DFT results

r2SCAN+SOC gives TaNbIn in #107 a DOS near EF (about ±0.4 eV) of 0.747 states/eV per atom.

r2SCAN+SOC predicts that an As atom occupying a Si lattice site (AsSi) in Nb4AlSiC2 in #187 (site fraction 1/4) has a DOS near EF (about ±0.4 eV) of 0.342 states/eV per atom.

HSE06 gives a neutral Mg-on-Ni antisite (MgNi) in SrMg11Ni in #12 (52 atoms per supercell) a DOS near EF (about ±0.4 eV) of 0.443 states/eV per atom.

HSE06 predicts that a Te atom occupying a S lattice site (TeS) in LiYbS2 in #166 (site fraction 1/14) has a DOS near EF (about ±0.4 eV) of 0.599 states/eV per atom.

HSE06 gives a neutral Au-on-Ga antisite (AuGa) in Au3GaAl2 in #11 (24 atoms per supercell) a DOS near EF (about ±0.4 eV) of 0.244 states/eV per atom.

vdW-DF3-opt1 predicts that a Ni atom occupying an Au lattice site (NiAu) in Y5Ru2Au in #69 (site fraction 1/4) has a DOS near EF (about ±0.4 eV) of 0.809 states/eV per atom.

MGGAC predicts that a neutral Ni-on-Pd antisite (next to 4 Fe, 3 Ni, 3 Pd and 2 Pt) in Fe3PtPd3Ni5 in Pm (24-atom cell) has a DOS near EF (about ±0.4 eV) of 0.632 states/eV per atom, a spin polarisation of the electronic states near the Fermi level of -57.03 %, a total magnetic moment per cell of 31.03 Bohr magnetons and a maximum local spin moment of 3.422 Bohr magnetons.

PBEsol gives Co3PtCu4 in #10 a DOS near EF (about ±0.4 eV) of 0.961 states/eV per atom, a spin polarisation of the electronic states near the Fermi level of -58.76 % and a maximum local spin moment of 1.755 Bohr magnetons.

r2SCAN+D3(BJ)-ATM predicts that the (100) face of TiCu2 in #63 (15.7-Å-thick slab) has a DOS near EF (about ±0.4 eV) of 0.816 states/eV per atom.

mBEEF predicts that a neutral Bi-on-Mg antisite (BiMg) (9-fold site) in Mg6IrBi2 in #157 (27 atoms per supercell) has a DOS near EF (about ±0.4 eV) of 0.303 states/eV per atom.

HSE06+D3(BJ) gives a neutral vacancy on the Pt sublattice (VPt) (site 1 of 5) in Pt5Se7Te3 in #156 (45 atoms per supercell) a DOS near EF (about ±0.4 eV) of 0.203 states/eV per atom.

PBEsol predicts that a neutral Mg-on-Sr antisite (MgSr) in SrMg4Zn in #51 (48 atoms per supercell) has a DOS near EF (about ±0.4 eV) of 0.480 states/eV per atom.

PBEsol gives a Lu atom occupying a Mo lattice site (LuMo) (site 1 of 2) in MoN in #194 (25% Lu doping) (remark: doubtful: the average over energy may be far from the value at the Fermi level itself, and can even change the other way) a DOS near EF (about ±0.4 eV) of 0.335 states/eV per atom.

LDA predicts that a neutral H interstitial defect (H_{i}) in MgIn4Ga4 in #139 (27 atoms per supercell) has a DOS near EF (about ±0.4 eV) of 0.383 states/eV per atom.

HSE06 gives a Ge atom occupying an As lattice site (GeAs) in Pd5CuAs in #123 (site fraction 1/4) a DOS near EF (about ±0.4 eV) of 0.340 states/eV per atom.

HSE06 gives a F atom occupying a C lattice site (FC) in Ti2GaC MAX phase in #194 (site fraction 1/8) a DOS near EF (about ±0.4 eV) of 0.302 states/eV per atom.

PBEsol predicts that Nb3Ti3Ge2Si in #189 has a DOS near EF (about ±0.4 eV) of 0.795 states/eV per atom.

LDA gives a neutral Ca-on-Mg antisite (CaMg) in CaMg2Zn9 in #12 (36 atoms per supercell) a DOS near EF (about ±0.4 eV) of 0.295 states/eV per atom.

PBEsol gives VIr4Ga3 in C2/m (remark: doubtful: it relaxed to a cell whose proportions differ from the given one's by over 8%) a DOS near EF (about ±0.4 eV) of 0.478 states/eV per atom, a spin polarisation of the electronic states near the Fermi level of 21.98 % and a maximum local spin moment of 0.297 Bohr magnetons.

r2SCAN predicts that a neutral Ti-on-Sb antisite (TiSb) (next to 10 Ti) in Ti10PtSb5 in #97 (32 atoms per supercell) has a DOS near EF (about ±0.4 eV) of 0.893 states/eV per atom.

LDA predicts that a neutral vacancy on the In sublattice (VIn) (site 2 of 3) in Sc3In5 in #65 (32 atoms per supercell) has a DOS near EF (about ±0.4 eV) of 0.704 states/eV per atom.

r2SCAN+SOC predicts that a neutral vacancy on the Pt sublattice (VPt) (next to 4 Au and 8 Pt) in Pt6AuGa in #123 (32 atoms per supercell) has a DOS near EF (about ±0.4 eV) of 0.831 states/eV per atom.

r2SCAN+D3(BJ) gives As2PS6 in P-31m a DOS near EF (about ±0.4 eV) of 0.273 states/eV per atom, a GH of 14.58 GPa, a modulus of elasticity (Hill average) of 38.19 GPa and a Poisson's ratio (Voigt–Reuss–Hill average) of 0.310.

r2SCAN+rVV10 predicts that Cu substituting for Pt (site 2 of 2) in Pt3Si in Pnma (1 in 24) has a DOS near EF (about ±0.4 eV) of 0.301 states/eV per atom.